{"formula": "amorphous gallium-zinc oxide (1:5 Ga:Zn)", "case": "O atom (neighbours Ga at 1.89 Å (which has 3 O), Zn at 1.94 Å (4 O), Zn at 2.08 Å (4 O), Zn at 2.18 Å (4 O); 3.07 Å from the defect) at an O vacancy holding one H (charge 0; as H on metal; the missing O was bonded to 2 Ga and 1 Zn; nearest metals Ga at 1.8 Å, Ga at 1.8 Å, Zn at 1.9 Å, Zn at 3.3 Å and Zn at 3.4 Å)", "xc": "LAK on r²SCAN geometries", "remark": "not checked against measurements; a learned potential made the glass; it may ionize in a larger cell; this form is never the stable one in HSE06", "isotropic ¹⁷O hyperfine coupling [MHz]": -61.3, "principal ¹⁷O hyperfine value (smallest in size) [MHz]": -50.7, "principal ¹⁷O hyperfine value (middle in size) [MHz]": -50.9, "principal ¹⁷O hyperfine value (largest in size) [MHz]": -82.4}
{"formula": "amorphous Ga-Zn oxide (Ga:Zn = 1:2)", "case": "O atom (neighbours Ga at 1.83 Å (which has 4 O), Zn at 1.93 Å (3 O), Zn at 2.05 Å (4 O); 3.37 Å from the defect) at an O vacancy with one H 2.9 Å away (charge 0; as H on metal; the missing O was bonded to 1 Ga and 3 Zn; the metals nearest to the vacant site are Zn at 1.7 Å, Zn at 1.9 Å, Ga at 3.4 Å, Zn at 3.4 Å and Ga at 3.6 Å)", "xc": "LAK on r²SCAN geometries", "remark": "not checked against measurements; a learned potential made the glass; this form is never the stable one in HSE06", "isotropic ¹⁷O hyperfine coupling [MHz]": -33.2, "principal ¹⁷O hyperfine value (smallest in size) [MHz]": -27.1, "principal ¹⁷O hyperfine value (middle in size) [MHz]": -27.2, "principal ¹⁷O hyperfine value (largest in size) [MHz]": -45.5}
{"formula": "a-InGaZnO4 model prepared by cooling at 3 K/ps", "case": "O atom (neighbours Zn at 1.97 Å (which has 3 O), In at 2.16 Å (6 O), In at 2.22 Å (6 O), In at 2.34 Å (4 O); 2.93 Å from the defect) at an O vacancy with one H 4.1 Å away (charge 0; as H on metal; the missing O was bonded to 1 In, 1 Ga and 1 Zn; the metals nearest to the vacant site are In at 2.2 Å, Zn at 2.3 Å, In at 2.5 Å, Zn at 2.5 Å and Zn at 3.2 Å)", "xc": "r²SCAN", "remark": "not checked against measurements; a learned potential made the glass; the structure isn't a minimum in HSE06; it may ionize in a larger cell; this form is never the stable one in HSE06", "isotropic ¹⁷O hyperfine coupling [MHz]": -79.0, "principal ¹⁷O hyperfine value (smallest in size) [MHz]": -73.0, "principal ¹⁷O hyperfine value (middle in size) [MHz]": -73.0, "principal ¹⁷O hyperfine value (largest in size) [MHz]": -91.0}
{"formula": "a-In–Ga–Zn–O with cation ratio In:Ga:Zn = 5:1:6", "case": "O atom (neighbours Zn at 1.96 Å (which has 4 O), Zn at 2.13 Å (4 O), In at 2.17 Å (5 O), In at 2.30 Å (4 O); 2.91 Å from the defect) at an O vacancy with one H 2.4 Å away (charge 0; as H on metal; the missing O was bonded to 2 In and 2 Zn; the metals nearest to the vacant site are In at 1.8 Å, In at 2.0 Å, In at 2.5 Å, Zn at 2.5 Å and Zn at 2.8 Å)", "xc": "r²SCAN", "remark": "not checked against measurements; a learned potential made the glass; it may ionize in a larger cell; this form is never the stable one in HSE06", "isotropic ¹⁷O hyperfine coupling [MHz]": -59.6, "principal ¹⁷O hyperfine value (smallest in size) [MHz]": -50.1, "principal ¹⁷O hyperfine value (middle in size) [MHz]": -50.3, "principal ¹⁷O hyperfine value (largest in size) [MHz]": -78.4}